α-cristobalite SiO2(101) with 4.9 single silanols per nm², band of the Hf-Cl stretch of Cl bonded to Hf (mixed with the torsion of OH bonded to Si; one mode per cell) at the reacting site after the step O-HfCl3* + O → O-HfOCl2* + Cl (earlier: HfCl4 binds at O-H and loses Cl as HCl), 1.6 nm² cell; PBEsol (remark: not checked against measurements; the product may have lower forms; less sure, as it couples to atoms that were held); infrared intensity (per cell, field normal to the surface): 0.8 km/mol